Computed values

r2SCAN gives largely disordered BaTi on amorphous HfO2 (remark: a learned potential made the glass; this method failed its lab check) an effective work function (EWF) of 3.364 eV. r2SCAN with hybrid band edges gives amorphous Al0.9Si0.1O1.55 on SiGe (remark: a learned potential made the glass; this method failed its lab check) a conduction-edge offset (Al0.9Si0.1O1.55 relative to SiGe) of 2.174 eV and a valence-edge offset (barrier for holes) of 4.445 eV. r2SCAN with HSE06 band edges predicts that the HfAl3/SiGe (110) metal-semiconductor junction (remark: this method failed its lab check) has an electron Schottky barrier of 0.58 eV and a hole Schottky barrier of 0.46 eV. r2SCAN+rVV10 gives LaScO3 (100) with a Pd (111) overlayer an equilibrium interfacial distance d_0 of 1.95 Å.